Calculated properties

m-HfO2(001) on a-SiO2, Hf atom (bonded to 6 O at 1.95 to 2.32 Å; 3.4 Å from the defect's centre; 1.4 Å into the monoclinic HfO2 from the interface) at an O vacancy with added 2 H (charge +4; 0.1 Å into the amorphous SiO2 from the interface) in a stack by r²SCAN ΔSCF on HSE06 geometries (remark: atoms' shifts narrowly missed their lab check; one small model of the interface; the passivant doesn't stay bonded at the defect; a final state kept from drawing electrons into an empty level; the frozen core made Hf's shifts 21% too large in test molecules) => core-level Hf 4f binding-energy shift (relative to the same atom without the defect) 1.16 eV
monoclinic HfO2, silicon–sulfur complex (Si_Hf–S_O), charge 0, on the O site with 4 Hf at 2.14 to 2.25 Å, atom: Hf with 6 O at 2.02 to 2.24 Å and 1 S at 2.50 Å, 2.5 Å from the defect by PBEsol ΔSCF on r²SCAN geometries (remark: such values missed their lab check, which had only other elements; the frozen core may make Hf's shifts 10 to 20% too large) => core-level Hf 4f binding-energy shift (relative to the perfect crystal) -0.39 eV
a-HfO2/a-InGaZnO4 stack, Hf atom (bonded to 6 O at 1.98 to 2.34 Å; 2.3 Å from the defect's centre; 0.8 Å into the amorphous HfO2 from the interface) at an O vacancy (charge 0; 1.9 Å into the amorphous HfO2 from the interface) in a stack by HSE06 ΔSCF (remark: atoms' shifts narrowly missed their lab check; one small model of the interface; includes a wider rearrangement of the stack; atoms move off their sites; the carrier is trapped on other atoms nearby; the frozen core made Hf's shifts 21% too large in test molecules) => core-level Hf 4f binding-energy shift (relative to the mean line inside the amorphous HfO2 without the defect) -0.46 eV
HfO2/SiO2 on Si(110), Hf atom (bonded to 5 O at 1.87 to 2.10 Å; 3.6 Å from the defect's centre; 4.0 Å into the amorphous HfO2 from the SiO2/HfO2 interface nearest the channel's lower face) at interstitial H (charge +1; 2.4 Å into the amorphous HfO2 from the SiO2/HfO2 interface nearest the channel's lower face) in a stack by r²SCAN ΔSCF on HSE06 geometries (remark: atoms' shifts narrowly missed their lab check; one small model of the interface; without the defect, a final state kept from drawing electrons into an empty level; a final state kept from drawing electrons into an empty level; the frozen core made Hf's shifts 21% too large in test molecules) => core-level Hf 4f binding-energy shift (relative to the same atom without the defect) 0.06 eV